Mg2RhIn3 in Pmma, neutral O interstitial, 24-atom cell | DFT-HSE06 | DOS within ~0.4 eV of EF: 0.303 states/eV per atom
AgAu9Cu8 in C2/m, middle dopant pair | DFT-r2SCAN | DOS within ~0.4 eV of EF: 0.293 states/eV per atom | defect–defect interaction energy (negative if attractive): -0.070 eV
ZrNi2Zn3 in P6/mmm, neutral Ni-on-Zn antisite, 36-atom cell | DFT-r2SCAN | DOS within ~0.4 eV of EF: 0.578 states/eV per atom
A15 Mo3Si in Pm-3n | OFR2 | DOS within ~0.4 eV of EF: 0.486 states/eV per atom
Au6InMg in P-6m2, neutral vacant Au site (Va_Au) (site 2 of 2), 24 atoms/cell | DFT-HSE06 (remark: doubtful) | DOS within ~0.4 eV of EF: 0.282 states/eV per atom
Ir7Ni in Fm-3m, Pt dopant on a Ni site (Pt_Ni), 1/4 substitution | DFT-r2SCAN | DOS within ~0.4 eV of EF: 0.945 states/eV per atom | degree of spin polarisation around EF: -2.26 %
AuFeZn in P4/nmm, Mo dopant on a Fe site (Mo_Fe), 1/8 substitution | DFT-PBEsol | DOS within ~0.4 eV of EF: 0.561 states/eV per atom | degree of spin polarisation around EF: -2.25 % | largest single-site spin moment (m_max): 2.010 Bohr magnetons
HNi2 in P-3m1, neutral vacant H site (Va_H), 27 atoms/cell | DFT-HSE06 (remark: doubtful: the cells may be in different spin or electronic states, so their differences needn't come from the stated change) | DOS within ~0.4 eV of EF: 0.215 states/eV per atom | degree of spin polarisation around EF: -29.39 % | net magnetic moment of the simulation cell (spin only): 12.85 Bohr magnetons | largest single-site spin moment (m_max): 0.844 Bohr magnetons
PtS4Se3Y8 in R-3m, neutral vacant Y site (Va_Y) (next to 3 S and 3 Se), 64 atoms/cell | rMS-RPBEl | DOS within ~0.4 eV of EF: 0.424 states/eV per atom
MoP4TaW2 in P3m1 | r²SCAN+SOC | DOS within ~0.4 eV of EF: 0.398 states/eV per atom
CaYSe2 in P4/mmm, Zr substituting for Ca, 1 in 8 | r²SCAN+SOC | DOS within ~0.4 eV of EF: 0.339 states/eV per atom
Ca3Mg7Ag4 in C2/m | DFT (LDA) | DOS within ~0.4 eV of EF: 0.533 states/eV per atom
Ag2Si2Y in I4/mmm, Ti dopant on an Y site (Ti_Y), 1/5 substitution | r²SCAN+rVV10 | DOS within ~0.4 eV of EF: 0.260 states/eV per atom | degree of spin polarisation around EF: 14.65 % | largest single-site spin moment (m_max): 1.087 Bohr magnetons
ordered Hf0.5Ti0.5Se1.5Te0.5 in P3m1, Bi dopant on a Te site (Bi_Te), 1/4 substitution | v2-sregTM | DOS within ~0.4 eV of EF: 0.417 states/eV per atom
Co3FeGa4 in P4/mmm | LDA (VWN) | DOS within ~0.4 eV of EF: 0.764 states/eV per atom | degree of spin polarisation around EF: -23.25 % | largest single-site spin moment (m_max): 1.785 Bohr magnetons
CaMg3 in P63/mmc, Hf substituting for Ca, 1 in 12 | DFT-HSE06 | DOS within ~0.4 eV of EF: 0.503 states/eV per atom